Simulation summary

According to PBE0-D3(BJ)//ωB97X-D3(BJ), the gas-phase dissociative ionization e⁻ + SnHCl → SnH + Cl⁺ + 2 e⁻ (remark: not checked against measurements) has a thermochemical threshold at 0 K of 16.81 eV. According to ωB97M-V//ωB97X-D3(BJ), the gas-phase dissociative electron attachment e⁻ + SiH2(NHtBu)2 → SiH(NHtBu)2 + H⁻ (remark: not checked against measurements) has a thermochemical threshold at 0 K of 3.26 eV. According to ωB97M-V//ωB97X-D3(BJ), dissociative electron attachment to gas-phase HfCl2(NH2)2 forming NH2⁻ and HfCl2(NH2) (remark: not checked against measurements) has a thermochemical threshold at 0 K of 3.96 eV. According to B2GP-PLYP-D3(BJ)//ωB97X-D3(BJ), the gas-phase dissociative ionization e⁻ + ZrF4(thf) → ZrF3(thf) + F⁺ + 2 e⁻ (thf: tetrahydrofuran) (remark: not checked against measurements) has a thermochemical threshold at 0 K of 24.14 eV. At the r2SCAN-D4//ωB97X-D3(BJ) level, the gas-phase ion-pair formation e⁻ + MoF5(SMe) → MoF4(SMe)⁺ + F⁻ + e⁻ (remark: not checked against measurements) shows a thermochemical threshold at 0 K of 9.15 eV. According to r2SCAN-D4//ωB97X-D3(BJ), the gas-phase dissociative electron attachment e⁻ + GeHFCl2 → GeHFCl⁻ + Cl (remark: not checked against measurements) has a thermochemical threshold at 0 K of 1.25 eV. According to r2SCAN-D4//ωB97X-D3(BJ), H⁻ production by DEA to gas-phase GeHF2Cl with GeF2Cl as the neutral fragment (remark: not checked against measurements) has a thermochemical threshold at 0 K of 2.67 eV. According to ωB97M-V//ωB97X-D3(BJ), neutral loss of NSi2H6 on electron ionization of gaseous GeCl3(NSi2H6) (products: GeCl3⁺ + NSi2H6 + 2 e⁻) (remark: not checked against measurements) has a thermochemical threshold at 0 K of 12.30 eV.